R-Nb2O5, (311) facet | DFT (r2SCAN) | ionization potential 8.87 eV [lab value: Nb2O5 (phase not stated): ionisation energy 7.79 eV]
Al5CaP3 (space group P2_1/m, monoclinic) | DFT (r2SCAN) | net magnetic moment 0.00 μB per atom
Al2Fe6NbSc3 (space group Cm, monoclinic) | DFT-PBEsol | density 6.18 g/cm³ | states at Fermi level 0.82 per eV per atom
Co4GaGe3 (space group R3, rhombohedral) | DFT (r2SCAN) | largest atomic moment 0.89 μB | magnetisation 0.36 T | size of the spin polarisation at Fermi level 100 % | lead of parallel spins over the best other order 15 meV per magnetic atom
Fe2Mo2Ru4SbTiZn2 (space group I4/mmm, tetragonal) | DFT (r2SCAN) | formation energy -0.14 eV per atom
S7Te (space group P2_1/c, monoclinic) | hybrid DFT (HSE06) | calculated least direct gap 2.70 eV
FNbO4Se (space group P2_12_12_1, orthorhombic) | r2SCAN+rVV10 | volume 14.1 Å³ per atom
Sc3N (space group C2/m) | DFT (r2SCAN) (remark: the magnetic order is undecided) | net magnetic moment 0.18 μB per atom
BaCo4N2 (space group P1, triclinic) | DFT (r2SCAN) | calculated band gap 0.00 eV
B2Ca7 (space group P4/mmm, tetragonal) | PET-OMat, harmonic, on a structure that the potential relaxed and DFT didn't | lowest optical phonon at Γ (negative if imaginary) by a learned potential 9 cm⁻¹ | highest phonon at Γ without the LO shift by a learned potential 1283 cm⁻¹ | lowest phonon among the waves that double the cell (negative if imaginary) by a learned potential 5 cm⁻¹ | most imaginary phonon (negative, or 0 if there is none) by a learned potential 0 cm⁻¹ | top of the phonon spectrum by a learned potential 1283 cm⁻¹ | mean phonon frequency by a learned potential 235 cm⁻¹
Fe7Al (space group Pm-3) | DFT (r2SCAN) | shear modulus 63 GPa | Young's modulus 165 GPa
CoMoNi2O6 (space group P-1, triclinic) | r2SCAN+U | density 5.85 g/cm³ | energy above competing phases 64 meV/atom
Fe2NiO6Si (space group P2_1/c, monoclinic) | r2SCAN+U (remark: the magnetic order is undecided) | largest atomic moment 3.82 μB | magnetisation 0.21 T | lead of parallel spins over the best other order -175 meV per magnetic atom
BiF6KTl (space group P3, trigonal) | hybrid DFT (HSE06) | calculated band gap 3.50 eV
CO2 (space group Pa-3) | diffusion Monte Carlo on cohesion (with LDA's fixed nodes, against r2SCAN) | correction by diffusion Monte Carlo to the cohesive energy -0.06 eV per atom
Sb3Te7 (space group P1) | r2SCAN+rVV10 | volume 35.8 Å³ per atom